First-principles data

r2SCAN with half a core hole predicts that an O atom (neighbours Zn at 1.92 Å (which has 4 O), Zn at 1.93 Å (4 O), Zn at 2.02 Å (3 O), Zn at 2.06 Å (5 O); 3.53 Å from the defect) at an O vacancy (charge 0; the missing O was bonded to 1 Ga and 3 Zn; nearest metals Zn at 1.7 Å, Zn at 1.8 Å, Zn at 1.9 Å, Ga at 3.0 Å and Zn at 3.2 Å) in amorphous Ga-Zn oxide (Ga:Zn = 1:2) (1 eV broadening, energy scale calibrated to ZnO's measured peak) (remark: such values missed their lab check; a learned potential made the glass; includes a lasting rearrangement of the glass) has an onset of the O K-edge absorption (where the cross-section reaches 0.25 Mb) of 531.71 eV, a centroid of the O K-edge absorption (over 528 to 548 eV) of 538.91 eV, a peak energy of the O K-edge absorption (1st of 2 peaks) of 537.4 eV and a peak energy of the O K-edge absorption (2nd of 2 peaks) of 545.4 eV.